With PBEsol+DMFT, we obtain for Ta3Ti3Ir2 (R32) a long-time d-shell moment in the paramagnet (maximum over sites) of 0.085 μB, a largest instantaneous d-electron local moment of 1.600 μB and a quasiparticle mass enhancement 1/Z of 1.069.
Calculations on Sc₃Rh₂Pt (P4/mmm, tetragonal) (-3% biaxial strain in the (001) plane, other dimensions held) with PBEsol+DMFT yield a long-time d-shell moment in the paramagnet (maximum over sites) of 0.023 μB, a largest instantaneous d-electron local moment of 1.175 μB and a quasiparticle mass enhancement 1/Z of 1.027.
Calculations on CsMnFeO₆ (P3̄1m, trigonal) (on the lattice of CsMnOsO6) with PBEsol+DMFT yield a long-time d-shell moment in the paramagnet (maximum over sites) of 2.266 μB and a largest instantaneous d-electron local moment of 2.746 μB.
Calculations on Mn₂NiZn₃ (P4/mmm, tetragonal) with PBEsol+DMFT yield a long-time d-shell moment in the paramagnet (maximum over sites) of 2.895 μB and a largest instantaneous d-electron local moment of 3.178 μB.
Calculations on Mo₂IrGe₂ (P4/mbm, tetragonal) with PBEsol+DMFT yield a long-time d-shell moment in the paramagnet (maximum over sites) of 0.270 μB, a largest instantaneous d-electron local moment of 1.810 μB and a quasiparticle mass enhancement 1/Z of 1.205.
With PBEsol+DMFT, we obtain for IrNi₆Ag (P4/mmm, tetragonal) a long-time d-shell moment in the paramagnet (maximum over sites) of 0.402 μB, a largest instantaneous d-electron local moment of 1.054 μB and a quasiparticle mass enhancement 1/Z of 1.850.
Calculations on La₂OsRu₂Ni (C2/m, monoclinic) with PBEsol+DMFT yield a long-time d-shell moment in the paramagnet (maximum over sites) of 0.096 μB, a largest instantaneous d-electron local moment of 1.538 μB and a quasiparticle mass enhancement 1/Z of 1.175.
Calculations on SrCaNb₂O₆ (Pmn2₁, orthorhombic) (+2.25% uniaxial strain along [010]) with PBEsol+DMFT yield a long-time d-shell moment in the paramagnet (maximum over sites) of 0.235 μB, a largest instantaneous d-electron local moment of 1.498 μB and a quasiparticle mass enhancement 1/Z of 1.284.
With PBEsol+DMFT, we obtain for VMoP₂ (P6̄m2, hexagonal) a long-time d-shell moment in the paramagnet (maximum over sites) of 0.287 μB, a largest instantaneous d-electron local moment of 1.883 μB and a quasiparticle mass enhancement 1/Z of 1.200.
With PBEsol+DMFT, we obtain for TaPd₇ (Fm3̄m, cubic) a long-time d-shell moment in the paramagnet (maximum over sites) of 0.052 μB, a largest instantaneous d-electron local moment of 0.718 μB and a quasiparticle mass enhancement 1/Z of 1.064.
With PBEsol+DMFT, we obtain for Pt₄CoAl₅ (P4/mmm, tetragonal) (+4.5% shear strain between [001] and [100]) a long-time d-shell moment in the paramagnet (maximum over sites) of 0.395 μB, a largest instantaneous d-electron local moment of 1.348 μB and a quasiparticle mass enhancement 1/Z of 1.300.
With PBEsol+DMFT, we obtain for HfPdMn (I4mm, tetragonal) (remark: not the ground state) a long-time d-shell moment in the paramagnet (maximum over sites) of 3.353 μB and a largest instantaneous d-electron local moment of 3.539 μB.
With PBEsol+DMFT, we obtain for Hf₂Ni₂GaBi (P4̄m2, tetragonal) (on the lattice of Hf2Pt2GaBi) a long-time d-shell moment in the paramagnet (maximum over sites) of 0.017 μB and a largest instantaneous d-electron local moment of 1.015 μB.
Calculations on AlFeO₃ (R3c, rhombohedral) with PBEsol+DMFT (remark: not the ground state) yield a long-time d-shell moment in the paramagnet (maximum over sites) of 4.721 μB and a largest instantaneous d-electron local moment of 4.746 μB.
With PBEsol+DMFT, we obtain for CrBiTe₂ (R3̄m, rhombohedral) (at 3 GPa) a long-time d-shell moment in the paramagnet (maximum over sites) of 2.996 μB and a largest instantaneous d-electron local moment of 3.273 μB.
With PBEsol+DMFT, we obtain for Ni₂Mo₃O₈ (P6₃mc, hexagonal) (+1% biaxial strain in the (0001) plane) (remark: doubtful: a label or description may not fit the structure that was computed) a long-time d-shell moment in the paramagnet (maximum over sites) of 1.876 μB and a largest instantaneous d-electron local moment of 1.923 μB.
With PBEsol+DMFT, we obtain for Ti₃PO₂ (P3̄m1, trigonal) a long-time d-shell moment in the paramagnet (maximum over sites) of 0.389 μB, a largest instantaneous d-electron local moment of 1.597 μB and a quasiparticle mass enhancement 1/Z of 1.399.
With PBEsol+DMFT, we obtain for TaNiP (Pnma) a long-time d-shell moment in the paramagnet (maximum over sites) of 0.000 μB, a largest instantaneous d-electron local moment of 0.982 μB and a quasiparticle mass enhancement 1/Z of 1.075.
Calculations on Ti4CrN5 (R-3m) (on the lattice of Hf4CrN5) with PBEsol+DMFT yield a long-time d-shell moment in the paramagnet (maximum over sites) of 2.845 μB and a largest instantaneous d-electron local moment of 3.074 μB.
With PBEsol+DMFT, we obtain for Ru₃Ni₅ (Cmmm, orthorhombic) a long-time d-shell moment in the paramagnet (maximum over sites) of 0.269 μB, a largest instantaneous d-electron local moment of 1.571 μB and a quasiparticle mass enhancement 1/Z of 1.536.
Calculations on FePt₆Ni (P4/mmm, tetragonal) (-1% biaxial strain in the (001) plane) with PBEsol+DMFT yield a long-time d-shell moment in the paramagnet (maximum over sites) of 2.877 μB and a largest instantaneous d-electron local moment of 3.034 μB.
With PBEsol+DMFT, we obtain for SmYCo (Immm, orthorhombic) (-0.5% biaxial strain in the (100) plane) a long-time d-shell moment in the paramagnet (maximum over sites) of 0.156 μB, a largest instantaneous d-electron local moment of 1.424 μB and a quasiparticle mass enhancement 1/Z of 1.139.
With PBEsol+DMFT, we obtain for VCuIn₂ (P4/mmm, tetragonal) a long-time d-shell moment in the paramagnet (maximum over sites) of 1.181 μB, a largest instantaneous d-electron local moment of 2.312 μB and a quasiparticle mass enhancement 1/Z of 2.101.
With PBEsol+DMFT, we obtain for Ru₂Ir₉Co (P4/mmm, tetragonal) (at 4.5 GPa) a long-time d-shell moment in the paramagnet (maximum over sites) of 0.384 μB, a largest instantaneous d-electron local moment of 1.565 μB and a quasiparticle mass enhancement 1/Z of 1.137.